Computed values

[a mean-field microkinetic model on optB88-vdW//rev-vdW-DF2 (worse than guessing on published processes)] Rh-on-Rh(111) thermal ALD (Rh(hfac)(CO)2 → HI → H2), doses: 10 Pa for 2 s then 100 Pa for 10 s then 100 Pa for 10 s, with 5 s purges, hfac: hexafluoroacetylacetonate (remark: this model missed its lab check; the model has no sink for the precursor's carbon, so any that stays limits growth; self-limited growth): net growth per cycle (GPC) of Rh at 200 °C = 1.9 atoms/nm², net growth per cycle (GPC) of Rh at 300 °C = 3.3 atoms/nm², net growth per cycle (GPC) of Rh at 400 °C = 2.9 atoms/nm²
[a mean-field microkinetic model on optB88-vdW//rev-vdW-DF2 (worse than guessing on published processes)] RhSi thermal ALD with sequential [RhCl(CO)2]2 and SiH3Cl pulses on Si-terminated RhSi(011) (MnP-type cell with b < a < c), doses: 10 Pa for 2 s then 100 Pa for 10 s, with 5 s purges (remark: this model missed its lab check; growth from the precursor alone may be false; the model has no sink for the precursor's carbon, so any that stays limits growth; some by-products' volatility is assumed; saturation is unsure, as dense layers rebuild the surface; self-limited growth; the amount may depend on the film's assumed reach): net growth per cycle (GPC) of Rh at 300 °C = 26 atoms/nm², net growth per cycle (GPC) of Si at 300 °C = 35 atoms/nm²